Calculated properties

PBEsol run on Ca4ZnO5 (R-3m, no. 166) finished: hole mass (harmonic mean over directions) = 0.916 m_e
PBE run on PbB2GeO6 (R-3, no. 148) finished: hole mass (harmonic mean over directions) = 1.937 m_e